DFT results

rhombohedral ordered Ba₀.₅Sr₀.₅MnF₆ [#166] by HSE06 hybrid DFT (remark: doubtful) → hole mass (harmonic mean over directions) 3.148 m_e